Computed values

first transition state in the aqueous cleavage of the Si-H bond of SiH-H on an edge of a ten-atom cage cut from silicon and capped with H, as on a (100) face (a cluster model of silicon) by HF, 3 further explicit waters, etchant at 1 mol/L, associative path; at this point: Si-F forms and 2 H transfers / ωB97M-V/SMD//B3LYP-D4 / Si-H Wiberg bond order (bond to the leaving group): 0.91 / intrinsic atomic orbital charge on the central Si: 0.54 e / intrinsic atomic orbital charge on the leaving H: -0.15 e / Si-F Wiberg bond order (forming bond): 0.27
gaseous SOCl, name: chlorooxosulfur / ωB97X-D3(BJ) / Hirshfeld charge on the S atom: 0.31 e / Hirshfeld charge on the O atom: -0.24 e / Hirshfeld charge on the Cl atom: -0.07 e / Hirshfeld spin population on the S atom: 0.55 / Hirshfeld spin population on the O atom: 0.37 / Hirshfeld spin population on the Cl atom: 0.08
decomposition of adsorbed CHNH$_2$ to adsorbed NH$_2$ and adsorbed CH on Co/Si-terminated CoSi$_2$(110) / harmonic transition-state theory on optB88-vdW//rev-vdW-DF2 (remark: the same calculation in rev-vdW-DF2 missed its lab check on barriers) / log10 of the forward rate constant in s⁻¹ (200 °C): 2.2 / log10 of the forward rate constant in s⁻¹ (300 °C): 4.2 / log10 of the forward rate constant in s⁻¹ (400 °C): 5.5 / log10 of the backward rate constant in s⁻¹ (300 °C, per site at unit coverages): -3.2
gallium arsenide (GaAs) [F-43m], ordered alloy with P substituting for 1 of 4 As atoms, charge-neutral Ga$_4$As$_3$P cell with P-43m symmetry, sheared on the (111) plane in the [11-2] direction, remaining stresses relaxed to zero / RPBE (remark: not checked against measurements; another distortion may set in much earlier; earlier instabilities weren't tested) / ideal shear strength (first peak of the true stress): 5.62 GPa / engineering shear strain at the peak stress: 31.5 % / change in the ideal shear strength from the pure host's: 6.1 %
gas-phase dissociative ionization e⁻ + FeMe → Fe⁺ + CH3 + 2 e⁻ / CCSD(T)//ωB97X-D3(BJ) (remark: not checked against measurements; spin-contaminated; a ground state's spin is unsure) / thermochemical threshold energy at 0 K: 9.57 eV
aqueous C8H24O4Si4 (SMILES C[Si]1(C)O[Si](C)(C)O[Si:1](C)(C)[O:2][Si](C)(C)O1, between its mapped atoms), before any attack / B3LYP-D4/C-PCM / Si-O distance (bond to the leaving group): 1.652 Å
gas-phase dissociative ionization e⁻ + Ag(CNMe) → Ag⁺ + CNMe + 2 e⁻, CNMe: methyl isocyanide / CCSD(T)//ωB97X-D3(BJ) (remark: not checked against measurements) / thermochemical threshold energy at 0 K: 7.85 eV
amorphous indium gallium zinc oxide with an atomic ratio of In:Ga:Zn = 1:1:4, O atom (bonded to 4 Zn; 3.55 Å from the defect) at an O vacancy holding one H (charge -1; as H on metal; the missing O was bonded to 1 Ga and 2 Zn; nearest metals Zn at 1.6 Å, Zn at 1.7 Å, Zn at 2.1 Å, Zn at 2.2 Å and Zn at 3.3 Å) / LAK on r2SCAN geometries (remark: such values missed their lab check; a learned potential made the glass; it may ionize in a larger cell; metals trap two of the electrons, and in HSE06 such forms are almost never as stable as charge +1; includes a lasting rearrangement of the glass) / quadrupole coupling C_Q of ¹⁷O: 2.38 MHz
HF$_2$⁻-induced splitting of Si(NH$_2$)$_3$-CH$_2$SiH$_3$ (SiCN model cluster) at its Si–C bond under aqueous conditions, 3 additional explicit water molecules, 1 M etchant, associative mechanism / r2SCAN-D4/SMD//B3LYP-D4 (remark: this method missed its lab check; probably overstates the barrier, as another protonated group would leave first) / Gibbs energy barrier at 25 °C (largest rise from the reactants or any minimum reached first, even off the path): 116.4 kJ/mol / log10 of the Eyring rate per bond in s⁻¹ (25 °C, 1 mol/L of etchant): -7.6
decomposition of Al(N(CH$_3$)$_2$)2* to Al(N(CH$_3$)$_2$)* and N(CH$_3$)$_2$* on the Al/Rh-terminated (110) surface of RhAl / optB88-vdW//rev-vdW-DF2 (remark: this method puts whole depositions too far uphill) / reaction energy (each species adsorbed separately): 0.51 eV
amorphous indium gallium zinc oxide with an atomic ratio of In:Ga:Zn = 1:2:1, O atom (neighbours Ga at 1.79 Å (which has 3 O), Ga at 1.84 Å (4 O), Ga at 2.01 Å (5 O); 2.57 Å from the defect) at an O vacancy (charge +1; the missing O was bonded to 2 Ga and 1 Zn; nearest metals Ga at 1.9 Å, Zn at 1.9 Å, Ga at 1.9 Å, Ga at 3.1 Å and Ga at 3.3 Å) / HSE06 on r2SCAN geometries (remark: not checked against measurements; a learned potential made the glass; the structure isn't a minimum in HSE06; this form is never the stable one in HSE06) / isotropic ¹⁷O hyperfine coupling: -32.4 MHz / principal ¹⁷O hyperfine value (smallest in size): -19.7 MHz / principal ¹⁷O hyperfine value (middle in size): -20.4 MHz / principal ¹⁷O hyperfine value (largest in size): -57.0 MHz
low-density amorphous InGaZnO$_4$ (5.24 g/cm³), Ga atom (neighbours O at 1.82, 1.86 and 1.94 Å; H at 1.62 Å; nearest metal Ga at 2.94 Å; 1.62 Å from the defect) at interstitial H (charge -1; as H on metal; nearest metals Ga at 1.6 Å, Zn at 1.8 Å, Ga at 3.0 Å, Zn at 3.2 Å and Ga at 3.3 Å) / r2SCAN meta-GGA (remark: such values missed their lab check; a learned potential made the glass; usually not the lowest form at this charge) / quadrupole coupling C_Q of ⁷¹Ga: 32.3 MHz / field-gradient asymmetry η: 0.18